First-principles data

When Na<sub>4</sub>AgAlTe<sub>4</sub> (Pbca) is calculated with r2SCAN+rVV10, the density is 3.83 g/cm³, the energy above competing phases is 57 meV/atom and the cohesive energy is 2.95 eV/atom. We ran DFT-r2SCAN on CaHfZrN<sub>3</sub> (P3m1) and found that its density is 7.69 g/cm³, its energy above competing phases is 8 meV/atom, its cohesive energy is 6.61 eV/atom and its states at Fermi level is 0.17 per eV per atom. When Ba<sub>2</sub>AgScO<sub>4</sub> (P4/mmm) is calculated with r2SCAN+rVV10, the density is 5.78 g/cm³, the energy above competing phases is -1 meV/atom and the cohesive energy is 5.65 eV/atom. We ran r2SCAN+rVV10 on (SF3)(BF4) (P213) and found that its density is 2.44 g/cm³, its energy above competing phases is 19 meV/atom and its cohesive energy is 4.10 eV/atom. We ran r2SCAN+U on GeV<sub>2</sub>O<sub>7</sub> (C2/c) and found that its density is 4.83 g/cm³ and its energy above competing phases is 44 meV/atom. We ran r2SCAN+rVV10 on RbNbO<sub>3</sub> (R3m) (NSP calculation) and found that its density is 5.56 g/cm³ and its cohesive energy is 5.97 eV/atom. We ran r2SCAN+rVV10 on 2H-SnS2 (P-3m1) and found that its density is 4.39 g/cm³, its energy above competing phases is -86 meV/atom and its cohesive energy is 3.73 eV/atom. In experiments on SnS2 (P-3m1), the density is 4.5 g/cm³ (berndtite, synthetic) and the cohesive energy is 3.49 eV per atom (heats of formation). When Mg<sub>3</sub>MnO<sub>4</sub> (Pm-3m) is calculated with r2SCAN+U, the density is 4.05 g/cm³ and the energy above competing phases is 31 meV/atom. We ran r2SCAN+rVV10 on CsSbTe<sub>4</sub> (P-1) and found that its density is 5.35 g/cm³ and its cohesive energy is 2.64 eV/atom. When Cs<sub>2</sub>CdGeTe<sub>4</sub> (C2) is calculated with r2SCAN+rVV10, the density is 4.86 g/cm³, the energy above competing phases is 37 meV/atom and the cohesive energy is 2.84 eV/atom. We ran r2SCAN+rVV10 on Ir<sub>2</sub>Si<sub>3</sub>S<sub>3</sub> (R-3) and found that its density is 6.93 g/cm³, its energy above competing phases is -1 meV/atom and its cohesive energy is 5.59 eV/atom. When SmNiB<sub>3</sub>C (I-42m) is calculated with DFT-r2SCAN, the density is 7.08 g/cm³, the energy above competing phases is 97 meV/atom and the states at Fermi level is 0.32 per eV per atom. We ran DFT-r2SCAN on GeTeO<sub>5</sub> (P-1) and found that its density is 5.34 g/cm³, its energy above competing phases is 42 meV/atom and its cohesive energy is 4.18 eV/atom. When SrPbO<sub>2</sub> (P2<sub>1</sub>/m) is calculated with r2SCAN+rVV10, the density is 7.05 g/cm³, the energy above competing phases is 28 meV/atom and the cohesive energy is 4.82 eV/atom. When AgGeSbS<sub>3</sub> (P2<sub>1</sub>/c) is calculated with DFT-r2SCAN, the density is 4.67 g/cm³, the energy above competing phases is 63 meV/atom and the cohesive energy is 3.26 eV/atom. When Gd<sub>2</sub>Y<sub>2</sub>O<sub>4</sub>TeF<sub>2</sub> (P2<sub>1</sub>/c) is calculated with DFT-r2SCAN, the density is 6.52 g/cm³, the energy above competing phases is 14 meV/atom and the cohesive energy is 6.61 eV/atom. When Li<sub>2</sub>TiS<sub>3</sub> (C2/m) is calculated with DFT-r2SCAN, the density is 2.66 g/cm³, the energy above competing phases is -40 meV/atom and the cohesive energy is 4.34 eV/atom. We ran r2SCAN+rVV10 on Na2Cu2SeS (Pmmn) and found that its density is 4.27 g/cm³, its energy above competing phases is 31 meV/atom and its cohesive energy is 3.47 eV/atom. We ran DFT-r2SCAN on Ta<sub>2</sub>ReAu<sub>3</sub> (P4/mmm) and found that its density is 18.50 g/cm³, its energy above competing phases is 111 meV/atom, its cohesive energy is 5.73 eV/atom and its states at Fermi level is 0.54 per eV per atom. We ran DFT-PBEsol on Ru<sub>4</sub>RhPdAg<sub>6</sub>Zn<sub>3</sub>Ge<sub>2</sub>Si (P4mm) and found that its density is 10.44 g/cm³, its energy above competing phases is 43 meV/atom and its states at Fermi level is 0.38 per eV per atom. We ran r2SCAN+U on delafossite CuCoO2 (R-3m) and found that its density is 6.51 g/cm³ and its energy above competing phases is -16 meV/atom. We ran DFT-r2SCAN on Ta3Al2 (Cmmm) and found that its density is 11.72 g/cm³, its energy above competing phases is 35 meV/atom, its cohesive energy is 6.49 eV/atom and its states at Fermi level is 0.45 per eV per atom. We ran optB86b-vdW on LiThSb<sub>2</sub> (Pbcm) and found that its density is 7.82 g/cm³, its energy above competing phases is 45 meV/atom and its states at Fermi level is 0.29 per eV per atom. We ran DFT-r2SCAN on SnGeSi2 (I-42d) and found that its density is 4.26 g/cm³, its energy above competing phases is 100 meV/atom and its cohesive energy is 4.01 eV/atom.